We ran r2SCAN with semicore states on a Ga atom (bonded to 4 O at 1.84 to 1.92 Å) in InGaZnO<sub>4</sub> in a low-density amorphous state at 5.53 g/cm³ (pristine, quenched model 7) (remark: such values missed their lab check; a learned potential made the glass; the sign means little, as η is near 1) and found that its NQCC C_Q for Ga-71 is 13.0 MHz.